DFT results

Within r2SCAN, HfCoC2 [P4/nmm, No. 129] is found to have a mean atomic volume of 9.9 Å³/atom.